[DFT (r2SCAN)] weberite-type Pr₃NbO₇, (001) face, top layer half a plane of PrNb, then 2 O, from the bulk band edges (remark: 4f levels left out): IP = 5.6 eV
[hybrid DFT (HSE06)] LaY15O24 (space group C2), (011) surface, ending in 3 O over 6 O, from the bulk band edges: IP = 6.7 eV
[hybrid DFT (HSE06)] Mg₃Se₂S (space group Cc, #9), (010) face, top layer Mg₂SeS, then Mg₂Se₂, from the bulk band edges: IP = 6.8 eV
[r²SCAN+U] CoMoF₆ (space group R-3, #148), (01-12) face, top layer half a plane of F, then 2 F and CoMo, from the bulk band edges: IP = 7.5 eV
[hybrid DFT (HSE06)] Ca₂Ge (space group Pnma, #62), (100) face, top layer Ca, then Ca and 2 Ge, from the bulk band edges: IP = 2.4 eV
[hybrid DFT (HSE06)] Al₂BiSb (space group I-42d, #122), (110) face, top layer Al₂BiSb, then Al₂BiSb, from the bulk band edges: IP = 4.9 eV
[hybrid DFT (HSE06)] Cu₂BeSiS₄ (space group I-42m, #121), (101) face, top layer half a plane of Be, then S, from the bulk band edges: IP = 6.4 eV
[DFT (r2SCAN)] CuAu-ordered InGaP₂, (112) face, top layer P, then InGa, from the bulk band edges: IP = 5.3 eV
[hybrid DFT (HSE06)] NiAu2F8 (space group P21/c), (010) surface, ending in F over AuF2 (out of AuF3), F (out of AuF3) and Ni, from the bulk band edges: IP = 10.3 eV
[hybrid DFT (HSE06)] K2PdAs2 (space group Cmcm), (100) surface, ending in As over K2Pd, from the bulk band edges: IP = 3.6 eV
[hybrid DFT (HSE06)] LaNiBi (space group F-43m, #216), (111) face, top layer Bi, then Ni, from the bulk band edges: IP = 5.0 eV
[DFT (r2SCAN)] tetragonal zircon BiVO4 (space group I41/amd), (110) surface, ending in 2 O over BiV, from the bulk band edges: IP = 7.8 eV